rev-vdW-DF2 gives Mo(CO)6 adsorbed on Si-terminated tetragonal MoSi2(112) (remark: some starts fell apart, so it may be short-lived) a nearest-neighbour Mo_ads–Si_surf distance of 2.73 Å, a nearest-neighbour C_ads–Si_surf distance of 1.85 Å, a nearest-neighbour O_ads–Si_surf distance of 1.74 Å, a d_max(Mo-C) within the adsorbate of 2.33 Å and a d_max(C-O) within the adsorbate of 1.39 Å.